[ωB97M-V/C-PCM//B3LYP-D4] reaction of H₃PO₄ with SiF₃–NHCH₃ (model compound for SiCN) that cleaves the Si–N linkage in aqueous solution, 3 extra explicit H2O, [etchant] = 1 M, associative pathway (remark: this method missed its lab check; ωB97M-V's Si-N barriers are far below those from measured etch rates): activation free energy at 25 °C (largest rise from the reactants or any earlier minimum) = 66.0 kJ/mol, lg(k/s⁻¹) per bond from Eyring theory at 25 °C and c(etchant) = 1 mol/L = 1.2